Computed values

In4AsPSb2 (space group I-4) by GAM => isotropic aggregate V_P 3.690 km/s, speed of sound (shear waves, polycrystal) 2.155 km/s, Debye characteristic temperature from elastic data 221.4 K
cubic CaSiO3 perovskite (space group Pm-3m) by r²SCAN => isotropic aggregate V_P 10.55 km/s, speed of sound (shear waves, polycrystal) 6.350 km/s, Debye characteristic temperature from elastic data 1001 K [experimental value: CaSiO3 (wollastonite, P-1): longitudinal speed of sound = 7.48 km/s, transverse speed of sound = 4.26 km/s, Debye temperature = 594 K (from elastic constants)]
RhAsSe (space group P213) by PBEsol => isotropic aggregate V_P 5.747 km/s, speed of sound (shear waves, polycrystal) 3.301 km/s, Debye characteristic temperature from elastic data 422.1 K
Ti2VPt (space group Ama2) by PBEsol => isotropic aggregate V_P 5.746 km/s, speed of sound (shear waves, polycrystal) 3.111 km/s, Debye characteristic temperature from elastic data 421.7 K
Pt4Ni5 (space group C2/m) by PBEsol => isotropic aggregate V_P 4.849 km/s, speed of sound (shear waves, polycrystal) 2.409 km/s, Debye characteristic temperature from elastic data 345.6 K
ReWCr10 (space group P-1) by PBEsol => isotropic aggregate V_P 6.750 km/s, speed of sound (shear waves, polycrystal) 3.604 km/s, Debye characteristic temperature from elastic data 525.3 K
AlInGa3P5 (space group Cm) by MACE-MPA-0+D3(BJ) (machine-learned potential) => isotropic aggregate V_P 5.916 km/s, speed of sound (shear waves, polycrystal) 3.172 km/s, Debye characteristic temperature from elastic data 380.2 K
Mg8Hf3ZrPb4 (space group I4/mmm) by PBEsol => isotropic aggregate V_P 3.984 km/s, speed of sound (shear waves, polycrystal) 2.355 km/s, Debye characteristic temperature from elastic data 279.6 K
FePtNi4 (space group P2/m) by PBEsol => isotropic aggregate V_P 5.580 km/s, speed of sound (shear waves, polycrystal) 2.967 km/s, Debye characteristic temperature from elastic data 438.0 K
Rb3NbSeSTe2 (space group Cm) by HISS => isotropic aggregate V_P 2.304 km/s, speed of sound (shear waves, polycrystal) 1.187 km/s, Debye characteristic temperature from elastic data 115.8 K
Mg3ZnGa2P2N8 (space group P1) by PBEsol => isotropic aggregate V_P 8.190 km/s, speed of sound (shear waves, polycrystal) 4.529 km/s, Debye characteristic temperature from elastic data 677.7 K
Ca4H7F (space group P-43m) by PBEsol+D3 => isotropic aggregate V_P 6.878 km/s, speed of sound (shear waves, polycrystal) 4.110 km/s, Debye characteristic temperature from elastic data 580.5 K
InGaAl3As3Sb2 (space group C222) by PET-OMat-S+D3(BJ) (machine-learned potential) => isotropic aggregate V_P 4.668 km/s, speed of sound (shear waves, polycrystal) 2.583 km/s, Debye characteristic temperature from elastic data 287.8 K
GaAl4P2Sb3 (space group Cm) by PBEsol => isotropic aggregate V_P 5.269 km/s, speed of sound (shear waves, polycrystal) 2.956 km/s, Debye characteristic temperature from elastic data 334.1 K
Ca2RuH6 (space group Fm-3m) by HSE06 => isotropic aggregate V_P 6.052 km/s, speed of sound (shear waves, polycrystal) 3.681 km/s, Debye characteristic temperature from elastic data 556.3 K
CaLa3Pt2Si2 (space group Pm) by r²SCAN => isotropic aggregate V_P 3.720 km/s, speed of sound (shear waves, polycrystal) 1.737 km/s, Debye characteristic temperature from elastic data 197.7 K